Computed values

Compound  System  Functional  Remark  Core-level B 1s binding-energy shift (relative to B bonded to 3 O in gaseous B(OEt)3) [eV]
OH-terminated α-cristobalite SiO₂(101) bearing 4.9 single Si–OH groups per square nanometer  B atom (in C4H10BO2; bonded to 2 O, and to O of the surface) of the adsorbed product of the step O-H* + B(OEt)3 → O-B(OEt)2* + EtOH, at a coverage of 0.61/nm²  HSE06 ΔSCF on r²SCAN+rVV10 geometries  not checked against measurements; the product may have lower forms  0.68